First-principles data

Q: What does DD-PBE0 on HSE06 geometries give for a nearest-neighbor V_O–Y_Zr pair in monoclinic zirconia (P21/c, no. 14) (charge 0, spin 1/2, on the O site with 3 Zr at a mean 2.09 Å, about C1 symmetry, nucleus: Zr with 7 O at 2.06 to 2.27 Å, 3.4 Å from the atom with the most spin) (remark: hardly checked against measurements for such a metal; much of the isotropic part may be the PAW potential's error; the isotropic part is numerically unsure by about 3 MHz; the orbital term is left out, and may be large; the isotropic part lacks core polarization)?
A: The isotropic component of the ⁹¹Zr hyperfine tensor is -8.36 MHz.

Task: estimate the HSE06-D3(BJ)//r2SCAN+rVV10 result for the reaction O-H* + Si2H6 → O-SiH3* + SiH4 (first ligand exchange) on hydroxylated monoclinic HfO2(-111) surface bearing 2.3 terminal OH and 2.3 bridging OH per nm² (simulation box cross-sectional area: 1.31 nm2) (remark: r2SCAN+rVV10 missed its lab check on barriers).
Answer: energy barrier relative to the adsorbed reactants 0.73 eV, E(TS) − E(separated reactants) -0.14 eV, reverse activation barrier Ea,r with respect to the adsorbed products 1.60 eV and overall energy barrier including desorption (largest rise from any state to a subsequent one) 0.73 eV

Task: estimate the ωB97X-D3(BJ) result for gaseous GaMe2(iPr-amd)⁺ (doublet, cation of: (N,N'-diisopropylacetamidinato)dimethylgallium).
Answer: zero-point energy correction 8.641 eV

Task: estimate the DFT (PBEsol) result for the band of the Al-O stretch of OH bonded to two Al (one mode per cell) at the reacting site after the step O-H* + RuCp2 → O-Ru(C5H5)* + CpH on hydroxylated α-Al2O3(0001), with 15.3 bridging OH per nm² (1.4 nm² cell) (remark: not checked against measurements; the product may have lower forms; less sure, as it couples to atoms that were held; rough, from few k-points).
Answer: in-plane IR intensity per cell (x + y) 150 km/mol

Task: estimate the r2SCAN + Kubo-Greenwood on PBEsol geometries result for amorphous Ni72Al18C10 (melt-quenched, begun with parallel moments, atoms at rest, two spin channels in parallel) (remark: the same calculation in PBEsol missed its lab check on glasses; spin mixing could raise it; some light atoms bonded to each other; this functional tends to overestimate metals' moments; a learned potential made the glass).
Answer: resistivity at 0 K 97.0 uOhm cm

Task: estimate the transition-state theory on rev-vdW-DF2//r2SCAN+rVV10 result for the reaction O-NbF4* + H2O → O-NbF3(OH)* + HF (co-reactant's ligand exchange; following O-H* + NbF5 → O-NbF4* + HF; the grafted Nb is bonded to one O and one OH of the surface) on α-cristobalite SiO2(101) with 4.9 single silanols per nm² (1.63 nm² cell) (remark: r2SCAN+rVV10 missed its lab check on barriers; the products lie above the transition state).
Answer: log10 of the barrier-crossing rate in s⁻¹ per vacant site from the gas phase at 200 °C and 1 Torr 1.9, log10 of the barrier-crossing rate in s⁻¹ per vacant site from the gas phase at 300 °C and 1 Torr 1.8, log10 of the barrier-crossing rate in s⁻¹ per vacant site from the gas phase at 400 °C and 1 Torr 1.8, common logarithm of the rate coefficient in s⁻¹ for reaction from the adsorbed state at T = 100 °C 1.1, common logarithm of the rate coefficient in s⁻¹ for reaction from the adsorbed state at T = 200 °C 3.4 and common logarithm of the rate coefficient in s⁻¹ for reaction from the adsorbed state at T = 300 °C 4.9

Q: What does harmonic transition-state theory on rev-vdW-DF2 give for the reaction MoCl5* + B* → MoCl4* + BCl* on Mo(321) precovered with 16.2 B per nm² (1.11 nm² cell) (remark: this method missed its lab check on clean surfaces' barriers; it may split as it lands; the search may have missed a lower arrangement of the layer; may be too fast, as any rise to the separated fragments isn't counted)?
A: The log10(kf/s⁻¹) at 200 °C, per site at unit coverages is 6.6, the log10(kf/s⁻¹) at 300 °C, per site at unit coverages is 7.8 and the log10(kf/s⁻¹) at 400 °C, per site at unit coverages is 8.6.

Q: What does r2SCAN-D4//ωB97X-D3(BJ) give for the gas-phase oxygen transfer RuH2(PF3)3 + N2O → RuH2(O)(PF3)3 + N2 (remark: the same calculation in ωB97M-V missed its lab check on activation energies; a far lower saddle may exist)?
A: The enthalpy of the activated complex at 298 K relative to the separated-reactant asymptote (triplet route, elementary step 1 of 2) is 155.8 kJ/mol.

Q: What does harmonic transition-state theory on r2SCAN+rVV10//rev-vdW-DF2 give for the dissociation of adsorbed HCHO into adsorbed CH2 and O on Rh(111) with 1.9 preadsorbed Cp ligands per nm² (slab area 1.57 × 10⁻¹⁴ cm² per cell) (remark: the same calculation in rev-vdW-DF2 missed its lab check on clean surfaces' barriers; the slab's lower magnetic state isn't used)?
A: The 200 °C forward rate constant, log10(k/s⁻¹) is 1.6, the 300 °C forward rate constant, log10(k/s⁻¹) is 3.7, the 400 °C forward rate constant, log10(k/s⁻¹) is 5.1 and the log10 of the site-normalized backward rate constant in s⁻¹ at unit coverages, 300 °C is -0.4.

Q: What does hybrid DFT (HSE06) give for Se-substitutional As in freestanding ML 1T-HfSe2 (remark: depends on the cell's size; a lower bound, as the guest's own compounds aren't counted; not checked against measurements)?
A: The ΔHf(q = 0), Hf-rich, As referenced to its elemental solid is 0.30 eV and the ΔHf(q = 0), Se-rich, As referenced to its elemental solid is 2.62 eV.

Task: estimate the hybrid DFT (HSE06) result for the Ir_In defect in w-indium nitride (using elemental reference phases for the atomic chemical potentials) (remark: an unsure finite-size correction; a hybrid suits this metal reservoir poorly; not checked against measurements).
Answer: formation energy with the Fermi level at midgap 1.68 eV, energetically most favorable charge state, Fermi level halfway between VBM and CBM 2 e and formation energy (charge +2, Fermi level at VBM) 1.00 eV

Task: estimate the PBEsol on r2SCAN geometries result for Fe migration by the vacancy mechanism in MoC (P-6m2) (on C's site, paired with a vacancy of C) (remark: not checked against measurements; a lower path may be missing; activation energies built on it missed their lab check).
Answer: migration barrier within the (001) plane 2.62 eV, upper bound on the migration barrier for three-dimensional diffusion 4.54 eV and peak energy of the highest impurity–vacancy exchange step, measured from the most strongly bound impurity–vacancy pair 2.46 eV

Q: What does harmonic transition-state theory on rev-vdW-DF2 give for the decomposition of surface-bound CH3CH2I to surface-bound CH3CHI and H on Ir(111) with 7.8 coadsorbed CO per nm² (slab area 1.03 × 10⁻¹⁴ cm² per cell) (remark: this method missed its lab check on clean surfaces' barriers; the layer rearranges into a higher form than its reference, and a lower one may exist; the barrier may be too high, as the path starts above the reactants' lowest state)?
A: The 200 °C forward rate constant, log10(k/s⁻¹) is -2.8, the 300 °C forward rate constant, log10(k/s⁻¹) is -0.2 and the 400 °C forward rate constant, log10(k/s⁻¹) is 1.7.

Q: What does LAK ΔSCF on r2SCAN geometries give for an added N atom (bonded to 2 Hf at 2.01 to 2.08 Å and 2 Zr at 2.07 to 2.40 Å; 4.0 Å into the orthorhombic Hf0.5Zr0.5O2 from the electrode's outer plane that the polarization points towards) at N on O's site (4.0 Å into the orthorhombic Hf0.5Zr0.5O2 from the electrode's outer plane that the polarization points towards) in a stack of TiN(111)–orthorhombic Hf0.5Zr0.5O2–TiN(111) sandwich structure with its oxygen content raised by 5.6 atoms/nm² (remark: atoms' shifts narrowly missed their lab check; one small model of the interface; the oxide has a head-to-head domain wall)?
A: The N 1s XPS peak position in binding energy (EF = 0, calibrated to one measured peak) is 396.66 eV and the N 1s BE shift vs. the mean BE inside the defect-free electrode is -0.24 eV.

Task: estimate the DD-PBE0 on HSE06 geometries result for the N_Ga defect in α-gallium nitride (charge -2, spin 1, about C1 symmetry, nucleus: Ga with 4 N at 1.93 to 1.96 Å, 5.55 Å from the atom with the most spin) (remark: the state is in doubt; the ground state is unsure).
Answer: CQ(⁶⁹Ga) -4.73 MHz and atomic spin population (Voronoi partitioning) 0.003 electrons

Task: estimate the DFT (r2SCAN) result for cleavage fracture on a (100) plane decorated with Si_Ge substitutional defects in germanium (Ge) (Fd-3m, no. 227) (1.55 Si atoms/nm² (1 per 4 primitive surface cells), charge-neutral supercell, cleaved between atomic layers 1.42 Å apart).
Answer: rigid-body separation energy E_sep at a crack opening of 0.25 Å 0.207 J/m^2, rigid-body separation energy E_sep at a crack opening of 0.45 Å 0.604 J/m^2, rigid-body separation energy E_sep at a crack opening of 0.56 Å 0.871 J/m^2, rigid-body separation energy E_sep at a crack opening of 0.65 Å 1.096 J/m^2, rigid-body separation energy E_sep at a crack opening of 0.9 Å 1.682 J/m^2 and rigid-body separation energy E_sep at a crack opening of 1.4 Å 2.575 J/m^2

Task: estimate the r2SCAN+rVV10 result for polar orthorhombic ZrO2 (space group 29) with cation-site Ga at 12.5% and compensating O vacancies on 3.12% of the O sublattice (epitaxially strained to the (001) plane of the polar phase at 0% biaxial strain, in its own lowest-energy orientation, single Zr28Ga4O62 SQS) (remark: the best-oriented polar phase is strongly distorted).
Answer: Q_Bader(Ga), mean 2.00 e, Q_Bader(Zr), mean 2.68 e and Q_Bader(O), mean -1.34 e

Q: What does transition-state theory on RPBE with r2SCAN+rVV10's prefactor give for a single Bi adatom at a triangular-microfacet step edge (B step) on the (111) face of Ag (remark: the same calculation in r2SCAN+rVV10 missed its lab check on barriers)?
A: The k_hop,down per path (T = 25 °C) is 86 s⁻¹, the k_hop,down per path (T = 100 °C) is 9200 s⁻¹, the k_hop,down per path (T = 250 °C) is 1.9e+06 s⁻¹ and the k_hop,down per path (T = 400 °C) is 3.6e+07 s⁻¹.

Task: estimate the r2SCAN+rVV10 result for the reaction Si-O + H2 → Si-H + H-O of one molecule with one Si-O bond in x = 1.75 composition of a-SiOₓ modeled by Si40O70 (for one representative 1.62 Å Si–O bond, attacked Si coordinated by 4 O, leaving O by 2 Si, Si–O–Si angle 125°) (remark: barely checked against measurements; the glass is a bond-switching model; probably about 0.2 eV too low, to judge by coupled cluster on molecules).
Answer: TS energy (relative to the isolated molecule and bare glass) 2.64 eV and transition-state energy above the molecule's lowest state beside the bond 2.23 eV

Q: What does r2SCAN+rVV10 give for monoclinic P21/c ZrO2 (001) sandwiched between O-terminated RuO2(100) electrodes under short-circuit conditions (8 cation planes thick, clamped to the polar phase's lattice, twofold axis a along the polar phase's long axis, rutile RuO2 strained to fit the film, abrupt single-domain model, at the narrower of its two interfaces) (remark: not checked against measurements; an electrode reconstructed; the film reconstructed here)?
A: The distance along the interface normal from the film's last cations to the 1st electrode layer is 1.79 Å, the corrugation of the electrode plane nearest the film is 0.80 Å, the areal charge density σ of the nearer electrode half from Bader analysis is -1.26 e/nm², the average net Bader charge of the outermost O in the film is -1.16 e and the max. height of film O above the film's terminating cation layer is 1.44 Å.

Task: estimate the r2SCAN-D4//ωB97X-D3(BJ) result for the gas-phase dissociative ionization e⁻ + Hdmae → NMe2⁺ (rearranged) + CH2CH2OH + 2 e⁻ (parent molecule: 2-dimethylaminoethanol).
Answer: thermochemical threshold at 0 K 8.98 eV

Task: estimate the hybrid DFT (HSE06) result for a nearest-neighbor Ta_Hf–Mg_Hf pair in HZO (HfZrO4) (Pc, no. 7) (polar orthorhombic phase, Hf and Zr in alternate (001) planes, charge -2, spin 1/2, about C1 symmetry, nucleus: Ta with 7 O at 2.01 to 2.31 Å, part of the defect and with the most spin).
Answer: atomic spin population (Voronoi partitioning) 0.689 electrons, l = 0 projected spin population in the atom's PAW sphere 0.085 electrons, PAW-sphere p spin population of the atom 0.001 electrons, d-projected spin magnetization within the atom's PAW sphere 0.686 electrons and f-projected spin magnetization within the atom's PAW sphere 0.001 electrons

Task: estimate the r2SCAN+rVV10//rev-vdW-DF2 result for CCHNH* → CCHN* + H* on Co/Si-terminated CoSi2(110) (remark: the same calculation in rev-vdW-DF2 missed its lab check).
Answer: ETS − EIS, with the adsorbed reactant as initial state 1.29 eV

Task: estimate the rev-vdW-DF2//r2SCAN+rVV10 result for the ligand transfer O* + TiF4 → O-TiF3* + F*, which hands F to a top Ga atom (originally bonded to 3 O) on clean β-Ga2O3(010) surface (periodic surface cell, 1.37 nm² in area) (remark: not checked against measurements; the surface is metastable, as it has a lower form).
Answer: pre-reaction adsorption energy, negative for a bound state -2.46 eV and E(product) − E(separated reactants) -2.53 eV